Simulation summary

According to LAK on r2SCAN geometries, an O atom (bonded to 3 In and 1 Zn; 2.71 Å from the defect) at an O vacancy (charge 0; the missing O was bonded to 3 In and 1 Zn; nearest metals In at 1.7 Å, Zn at 1.7 Å, In at 2.3 Å, In at 2.6 Å and Ga at 3.6 Å) in a-InGaZnO4 (remark: such values missed their lab check; a learned potential made the glass) has a ¹⁷O quadrupole coupling C_Q (eQV_zz/h) of 2.57 MHz.